We ran DFT (PBEsol) on KSrRhH6 (F-43m) (remark: without LO-TO splitting) and found that its maximum zone-center phonon frequency (no LO-TO splitting) is 1882 1/cm. We ran optPBE-vdW on a (001) slab of marcasite-type RuN2 (6.7-Å-thick slab) and found that its density of states within about 0.2 eV of the Fermi energy is 0.471 states/eV per atom. We ran DFT (r2SCAN) on a (311) slab of purple plague (AuAl2) (12.7-Å-thick slab) and found that its density of states within about 0.2 eV of the Fermi energy is 0.420 states/eV per atom. We ran MACE-MPA-0 (machine-learned potential) on BaSr4O5 (C2/m) (remark: without LO-TO splitting) and found that its maximum zone-center phonon frequency (no LO-TO splitting) is 379 1/cm. When a (100) slab of MoSi2-type Au2Al (11.7-Å-thick slab) is calculated with hybrid DFT (HSE06), the computed Eg is 0.00 eV. Experiment gives bulk Au2Al (phase not stated) a band gap of 0 eV (metallic, no gap). We ran DFT (r2SCAN) on a (110) slab of Ca5Au4Ge (P4/mmm) (7.5-Å-thick slab) and found that its average nearest-neighbor distance is 3.039 Å, its film thickness (nucleus to nucleus) is 5.137 Å and its minimum nearest-neighbour distance is 2.946 Å. When a (10-10) slab of LaNi2In (R-3m) (7.7-Å-thick slab) is calculated with BLYP, the density of states within about 0.2 eV of the Fermi energy is 0.686 states/eV per atom. We ran EV93 on the (100) surface of Sr2Sb (I4/mmm) (9.9 Å film) and found that its work function is 2.13 eV.